DFT results

HSEsol predicts that Zn$_{4}$Re$_{2}$Te$_{5}$O$_{26}$ (P$\bar{3}$) has a calculated lowest direct bandgap of 2.70 eV, a calculated band gap including spin-orbit coupling of 2.71 eV, a calculated density of 6.13 g/cm³ and an energy above the convex hull of competing phases of 60 meV atom⁻¹.
r2SCAN+D4 gives scandium sesquiselenide (R$\bar{3}$m) an average volume per atom of 24.3 Å3/atom.